| Formula | Symmetry | Case | Functional | Remark | Result |
|---|---|---|---|---|---|
| GaMe3 adsorbed on Si(100)-(2×1), with one Cl on each dimer atom | - | coverage 0.85 per nm², intact | RPA@PBEsol//r2SCAN+rVV10 | not checked against measurements; at best metastable, as a reacted form is lower in r2SCAN+rVV10 | Ead (negative values indicate attraction to the surface) -0.28 eV |
| free-standing (110) film of 10 cation layers cut from zinc blende (F-43m) AlN | - | Miller indices referred to a 4.4 × 4.4 × 4.4 Å cell, 2×2 surface cell, 3 HF adsorbed per 54 Å² cell on each surface | r2SCAN+rVV10 | not checked against measurements | d_1,2 (cation layers numbered from the surface, mean of both surfaces) 1.508 Å; d_2,3 (cation layers numbered from the surface, mean of both surfaces) 1.547 Å; d_3,4 (cation layers numbered from the surface, mean of both surfaces) 1.541 Å; d_4,5 (cation layers numbered from the surface, mean of both surfaces) 1.542 Å; d_5,6 (cation layers numbered from the surface, mean of both surfaces) 1.542 Å |
| initially clean monoclinic ZrO2(-111) with 0.8 HBr per nm² adsorbed | - | periodic surface cell, 1.33 nm² in area | rev-vdW-DF2//r2SCAN+rVV10 | - | modification-induced vacuum level shift, measured against the potential deep inside the slab 0.16 eV |
| self-trapped holes (a peroxide at charge +2) in amorphous InGaZnO4 (cooled at 270 K/ps) | - | on atoms within a few Å of an O site at the top of the valence band, originally bonded to Zn at 1.95 Å, In at 2.10 Å, Ga at 2.12 Å, Ga at 2.13 Å | DD-PBE0 | a learned potential made the glass; not checked against measurements, and a related check on crystals missed; one site in one model; includes a lasting rearrangement of the glass | transition level (2+/0) below Ec 2.12 eV; transition level (2+/0) above Ev 1.32 eV |
| Mo (110), bare | - | reaction C4H10O3P* → C4H9* + HO3P* at a full inhibitor layer of butylphosphonic acid (bound by BuPO3H2 → PC4H10O3* + ½ H2; 5.9 per nm²), 1.54 nm² of surface per supercell | RPBE//r2SCAN+rVV10 | r2SCAN+rVV10 missed its lab check on layers' densities and losses; a lower path may exist; a structure isn't fully relaxed; other bonds change too | Ea 5.75 eV |
| wurtzite BeO | P63mc | vacancy on Be's site, charge -2, no free-carrier scattering, 1e20 defects/cm³, averaged over directions | PBEsol (partly with r2SCAN force constants) + T-matrix and Boltzmann transport | the same calculation in r2SCAN missed its lab check on dopants that give free carriers; the defect's scattering is probably a little low; a lower structure may have been missed; this charge state may not be the stable one | 300 K lattice thermal conductivity with phonon MFPs boundary-limited to 20 nm 42.6 W m-1 K-1; 300 K lattice thermal conductivity with phonon MFPs boundary-limited to 100 nm 90.0 W m-1 K-1; 300 K lattice thermal conductivity with phonon MFPs boundary-limited to 1000 nm 146 W m-1 K-1 |
| Ti-doped ZnO (P63mc, 6.25% of Zn sites substituted, 2.6×10²¹ cm⁻³) | - | periodic charge-neutral doping, pristine r2SCAN lattice constants, SOC not included | TASK on r2SCAN geometries | not checked against measurements; dopant states pin the Fermi level, so the carrier count is an estimate | EV(doped) − EV(undoped) with the host cores aligned -0.025 eV; fraction of spectral weight preserved at the valence band edge 75 %; Ti share of the VB edge 0.2 %; VB edge exchange splitting (minority spin minus majority spin) 0.001 eV; doping-induced conduction band edge shift (aligned at the host cores) -0.038 eV; unfolded weight at the conduction band edge Ec 96 % |
| ZrO2:Co (3.12 cat%) in the monoclinic P21/c phase with compensating V_O on 1.56% of sites | - | relaxed lattice parameters and positions (zero stress), one Zr31CoO63 SQS, no configurational averaging | r²SCAN | - | average low-frequency dielectric constant at constant strain 19.8; smallest principal component of the clamped static dielectric tensor 16.5; intermediate principal static dielectric constant (strain-clamped) 20.9; maximum principal value of the clamped static dielectric tensor (constant strain) 22.1 |
| a-Al2O3/a-InGaZnO4 interface with a nearby oxygen vacancy | - | z = 2.0 Å into a-Al2O3 (z = 0 at interface 2), bonding neighbors: 2 Al | r²SCAN | one site in one model; not converged with the cell's size; a lower structure may be missing; the same calculation in HSE06 missed its lab check | effective U for charge state +1 -1.80 eV |
| amorphous In2O3 | - | O atom (bonded to 3 In; 2.90 Å from the defect) at interstitial H (charge -1; as H on metal; nearest metals In at 1.9 Å, In at 2.0 Å, In at 2.8 Å, In at 2.8 Å and In at 3.3 Å) | r²SCAN | not checked against measurements; a learned potential made the glass; usually not the lowest form at this charge; without the cell's charged background, about 0.2 eV higher per unit of positive charge; with the core hole its sign may differ | initial-state O 1s core-level binding energy shift relative to the O average in the defect-free film -0.14 eV; O 1s binding energy shift without final-state effects, relative to the same atom in the absence of the defect 0.01 eV |
| BH2OC(CH3)(CHC(CH3)(O))* on Ir(111) | - | - | rev-vdW-DF2 | this method missed its lab check; some starts fell apart, so it may be short-lived | adsorption energy, with more negative values meaning stronger binding -2.07 eV; formation energy w.r.t. BH3(g) + H2O(g) + CH4(g) + H2(g) 1.49 eV |
| gas-phase dissociative electron attachment e⁻ + CF3OCF=CF2 → CF3O⁻ + C2F3 | - | parent molecule: perfluoro(methyl vinyl ether) | CCSD(T)//ωB97X-D3(BJ) | not checked against measurements | 0 K thermochemical limit for the reaction 0.32 eV |
| loss of one H atom from adsorbed SiHI to the surface, forming SiI* and H*, on Si-terminated WSi2(112) in the tetragonal phase | - | - | rev-vdW-DF2 | the barrier may be too low, as DFT didn't follow the whole path | length of the breaking Si-H bond in the transition state 2.01 Å; imaginary frequency of the transition state (magnitude, rigid slab) 402 1/cm; net charge on the adsorbate at the saddle point (Bader partitioning) -0.31 e; zero-point energy contribution to the forward activation barrier -0.05 eV |
| single Fe atom on freestanding pristine monolayer 1H-TaS2 | - | - | rev-vdW-DF2 | the same calculation in r2SCAN+rVV10 missed its lab check | binding energy at the global-minimum site with respect to the free atom, positive if bound 4.33 eV; ETS − E_free atom for penetration through the sheet -1.99 eV; energy of the Fe atom at its global minimum site, bulk Fe as reference 0.70 eV; energy at the through-sheet saddle point with respect to bulk iron 3.05 eV |
| the reaction MoF5* + SiH3* → MoF4* + SiH3F* on Si-terminated tetragonal MoSi2(112) | - | - | rev-vdW-DF2 | this method puts whole depositions too far uphill | reaction energy with each species adsorbed separately 0.16 eV |
| 4H-carborundum | P6_3mc, no. 186 | complex formed by an As substitutional on Si and a N substitutional on C, 4H polytype, charge +1, spin 1/2, on the hexagonal site of C and the quasi-cubic site of Si, about Cs symmetry, nucleus: Si with 4 C at 1.88 Å, 3.03 Å from the atom with the most spin | PBEsol on HSE06 geometries | the isotropic part lacks core polarization | ²⁹Si isotropic hyperfine coupling constant -15.9 MHz; anisotropic ²⁹Si hyperfine constant b (A∥ = a + 2b) -1.63 MHz |
| isolated system of one neutral sodium atom and one neutral osmium atom | - | stationary Os atom bombarded by Na at the stated lab energy, classical treatment, repulsive wall only, lowest state found | scalar-relativistic r2SCAN | not checked against measurements | nuclear stopping cross section at 112 eV 78.0 eV Å²; nuclear stopping cross section at 336 eV 140 eV Å²; nuclear stopping cross section at 1121 eV 241 eV Å²; nuclear stopping cross section at 3363 eV 362 eV Å² |
| CHCHC(CHC)CHCH* → CHCHC(CHC)CHC* + H* on Ni(111) | - | - | rev-vdW-DF2 | this method missed its lab check | Ea from the adsorbed reactant 0.58 eV |
| the gas-phase dissociative ionization e⁻ + W(CO)(PH3) → W(CO) + PH3⁺ + 2 e⁻ | - | - | B2GP-PLYP-D3(BJ)//ωB97X-D3(BJ) | not checked against measurements; a ground state's spin is unsure | 0 K thermochemical limit for the reaction 11.51 eV |
| Ge2H6 on hydroxylated α-Al2O3(0001) with 15.3 bridging OH per nm² | - | coverage 0.73 × 10¹⁴ cm⁻², molecular state | r2SCAN+rVV10 | - | surface deformation energy 0.00 eV; adsorbate deformation energy 0.03 eV; adsorbate-surface interaction energy E_int at the adsorbed geometry -0.43 eV; nonlocal dispersion contribution to the adsorption energy -0.25 eV |
| Ga diffusion along the Σ7 (321)[-111] symmetric tilt grain boundary in fcc Al | - | - | PBEsol | the same calculation in r2SCAN missed its lab check | relative stability of substitutional Ga (energy above the lowest-energy Ga state there) 0.00 eV; energy of the Ga–vacancy complex on Al sites above the most stable Ga configuration there 0.35 eV; excess energy of interstitial or interstitialcy Ga over the most favorable Ga state there 0.28 eV |
| Ta(NH)Cl3* → Ta(HCl)NCl2* on the N-terminated ε-TaN(10-11) surface | - | - | RPBE//rev-vdW-DF2 | this method puts whole depositions too far uphill | reaction energy with each species adsorbed separately 1.65 eV |
| h-boron nitride | - | Si substitutional on N | DD-RSH-CAM | this method missed its lab check on levels | spectral width of the emission at T = 300 K (e⁻ capture, initial q = 0) 0.62 eV |
| unpassivated clean GaN(11-20) surface | - | reaction SiH4(g) → SiH3* + H* (dissociative adsorption; SiH3 goes to the N atom and H to the Ga atom) at two bonded surface atoms (bare Ga and bare N), slab model with a 1.14 nm² lateral cell | ωB97M-V//r2SCAN+rVV10 | not checked against measurements | E_ads before reaction (negative = bound) -0.56 eV; overall reaction energy, from the separated reactants to the product -1.96 eV |
| a 6-atom Ir cluster on monolayer WS2 | - | lowest form found, unreacted with the surface | r2SCAN+rVV10 | this method missed its lab check; rests on an intact structure that is metastable against reacting with the surface | fragmentation energy, N → 4 + 2 atoms, both fragments adsorbed 4.81 eV |
| ZrCuSi2 | P4/nmm, no. 129 | r2SCAN-relaxed structure | HSE06 + Boltzmann transport with a constant mean free path | the same calculation in r2SCAN missed its lab check | Hall carrier density at 295 K from the absolute value of the average Hall coefficient 1.23 ×10²² cm⁻³; Hall mobility at 295 K divided by the mean free path in nm 3.30 cm²/(V s) |
| surface reaction RhCl3* + B* ⟶ RhCl2* + BCl* on the Rh(111) slab | - | - | rev-vdW-DF2 | - | length of the breaking Rh-Cl bond in the transition state 2.56 Å; TS Cl···B distance (bond formation) 2.47 Å; imaginary frequency of the transition state (magnitude, rigid slab) 78 1/cm; net charge on the adsorbate at the saddle point (Bader partitioning) -0.36 e; zero-point energy contribution to the forward activation barrier -0.01 eV |
| indium(III) phosphide | F-43m, no. 216 | uniaxial tension along [100] superimposed on a constant hydrostatic pressure of 8 GPa, other stress components relaxed, stress and strain relative to the hydrostatic state | r²SCAN | - | lateral strain normal to both the tensile axis and [010] at 1% elongation -0.4 %; lateral strain normal to both the tensile axis and [010] at 2.5% elongation -1.0 %; lateral strain normal to both the tensile axis and [010] at 5% elongation -2.0 %; lateral strain normal to both the tensile axis and [010] at 7.5% elongation -2.9 %; lateral strain normal to both the tensile axis and [010] at 10% elongation -3.7 %; lateral strain normal to both the tensile axis and [010] at 12.5% elongation -4.5 % |
| isolated system of one neutral neon atom and one neutral iron atom | - | best candidate found for the electronic ground state | scalar-relativistic r2SCAN | - | energy of the highest occupied orbital at an internuclear distance of 1 Å -3.86 eV; energy of the highest occupied orbital at an internuclear distance of 1.1 Å -3.11 eV; energy of the highest occupied orbital at an internuclear distance of 1.2 Å -3.05 eV; energy of the highest occupied orbital at an internuclear distance of 1.3 Å -3.62 eV; energy of the highest occupied orbital at an internuclear distance of 1.4 Å -3.93 eV; energy of the highest occupied orbital at an internuclear distance of 1.5 Å -4.16 eV |
| MeOH adsorbed on β-Si3N4(0001) with 6.0 OH and 6.0 NH per nm² | - | coverage 0.67 × 10¹⁴ cm⁻², molecular state | RPBE-D3//r2SCAN+rVV10 | not checked against measurements; the surface is metastable, as it has a lower form | Ead (negative values indicate attraction to the surface) -0.58 eV |
| Ni5Al3 | Cmmm, no. 65 | exact stoichiometry, axes chosen so that b > a | r2SCAN + transition-state theory with r2SCAN vibrations | this method missed its lab check on diffusion in compounds; a lower path may exist | diffusion activation energy Q of Ni along [100] for net transport, not tracer diffusion, at 300 °C 2.51 eV; log10 of the mass-transport (non-tracer) diffusion coefficient of Ni along the a axis in cm²/s at 100 °C -35.5; log10 of the mass-transport (non-tracer) diffusion coefficient of Ni along the a axis in cm²/s at 300 °C -23.7; log10 of the mass-transport (non-tracer) diffusion coefficient of Ni along the a axis in cm²/s at 400 °C -20.4; pre-exponential factor of the net-transport (not tracer) diffusion coefficient of Ni along a 0.02 cm²/s; a-axis diffusion activation volume of Ni for net transport, not tracer diffusion 0.77 atomic volumes |
| diffusion of the O vacancy along the Σ13 (510)[001] symmetric tilt grain boundary in rock-salt MgO | - | charge state q = 0 | PBEsol | not checked against measurements; not relaxed in its magnetic state | point-defect segregation energy from bulk MgO (negative if exothermic) -0.65 eV |